First-principles data

Compound	Space group	Theory	Result
LaMgPt4	F-43m	r2SCAN	interband ε2 (0.5 eV) 24; interband ε2 (0.75 eV) 33; interband ε2 (1 eV) 59; interband ε2 (1.25 eV) 39; interband ε2 (1.5 eV) 22; interband ε2 (2 eV) 20
La2ScPt4Si3	P-4m2	r2SCAN	interband ε2 (3 eV) 9.2; interband ε2 (5 eV) 9.0